Computed values

crystal  space group  case  theory  remark  vacuum work function [eV]  measured
(010)-oriented orthorhombic Zr2NbCN2 surface  Imm2  6.8 Å film  DFT-LDA  -  3.2  -
(110)-oriented C1b MnPtSb surface  -  4.3 Å film  DFT (PBEsol)  -  4.5  -
(11-20)-oriented rhombohedral CoNiGe2Si2 surface  R-3m  7.7 Å film  DFT (PBE)  -  4.8  -
(110)-oriented zinc-blende tantalum monocarbide surface  -  13.6 Å film  r2SCAN+rVV10  -  4.2  TaC (Fm-3m): work function = 3.93 eV (298 K)
(10-10)-oriented hcp nickel surface  P63/mmc  4.2 Å film  DFT (PBEsol)  -  5.1  Ni (phase not stated): work function = 5.22 eV (one particular crystal face)
(11-20)-oriented rhombohedral RuCoAl4 surface  R-3m  4.0 Å film  MS2  -  4.2  -
(110)-oriented cubic ordered In0.5Ga0.5 surface  Pm-3m  7.5 Å film  DFT (PBEsol)  -  4.1  -
(101)-oriented tetragonal RbFe2Bi2 surface  I4/mmm  3.5 Å film  DFT (PBE)  -  3.3  -
(001)-oriented cubic iridium dioxide surface  Pa-3  7.3 Å film  DFT (PBEsol)  -  5.5  -
(11-20)-oriented 2H-silver cobalt oxide surface  P63/mmc  5.7 Å film  DFT (PBEsol)  -  4.5  -
(001)-oriented tetragonal ruthenium oxide surface  P42/mnm  7.7 Å film  DFT-LDA  -  4.8  RuO2 (tetragonal, P42/mnm): work function = 5.2 eV
(100)-oriented tetragonal NbWO4 surface  I-4m2  4.0 Å film  DFT (PBE)  -  3.9  -
(0001)-oriented corundum vanadium trioxide surface  R-3c  4.7 Å film  DFT (PBEsol)  -  3.2  V2O3 (R-3c): work function = 4.9 eV (average for clean surface)
(100)-oriented orthorhombic osmium disulfide surface  Pnnm  13.5 Å film  DFT (PBE)  -  4.8  -
CrB-type CaSi  Cmcm  (001) surface, 5.8 Å film  DFT (r2SCAN)  -  3.6  -
(11-20)-oriented delta-tungsten mononitride surface  P-6m2  7.2 Å film  DFT (PBE)  -  4.5  WN (phase not stated): work function = 5 eV (capacitor top electrode material)
(100)-oriented orthorhombic ordered RhGe0.5Si0.5 surface  Pmn21  9.6 Å film  DFT (PBE)  -  4.6  -
(111)-oriented L12 Pd3Fe surface  Pm-3m  11.0 Å film  DFT (PBEsol)  -  5.1  -
monoclinic FeCoO4  P2/m  ultrathin sheet, 2 layers  PBE+D3(BJ)  -  7.5  -
(10-10)-oriented trigonal TiFeS2 surface  P-3m1  8.7 Å film  DFT (PBE)  -  4.6  -
(10-10)-oriented hexagonal close-packed technetium surface  -  4.7 Å film  DFT (PBEsol)  -  4.6  Tc (P63/mmc): work function = 4.88 eV (polycrystal)
(10-10)-oriented L11 NiCu surface  -  3.6 Å film  DFT (PBEsol)  -  4.9  -
MgIn3  I4/mmm  (100) surface, 4.6 Å film  PBE+D3(BJ)  -  3.9  -
(100)-oriented orthorhombic ZrVP surface  Pnma  13.1 Å film  revPBE  -  4.1  -
(010)-oriented monoclinic ordered Co2Hf0.5Zr0.5Si2 surface  C2/m  5.6 Å film  PW91  -  4.5  -
(110)-oriented tetragonal TiTaRu2 surface  P4/mmm  4.3 Å film  DFT (PBE)  -  4.5  -
NiCuAl  P3m1  (11-20) surface, 5.3 Å film  DFT (PBE)  -  4.3  -
(110)-oriented fluorite-type nickel disilicide surface  -  7.6 Å film  DFT (PBE)  -  4.5  NiSi2 (Fm-3m): work function = 5.03 eV
SrPtAs  P63/mmc  (11-20) surface, 8.6 Å film  DFT (r2SCAN)  -  3.7  -
Ag2In3  -  (0001) film, about 12 Å thick, with Sb for the outermost In  r2SCAN+rVV10  doubtful  4.4  -
HfZrTiN3  Imm2  (010) surface, 8.9 Å film  DFT (PBE)  -  2.1  -
(110)-oriented B1 cadmium(II) sulfide surface  -  13.4 Å film  DFT-LDA  -  5.0  CdS (P63mc): work function = 5.01 eV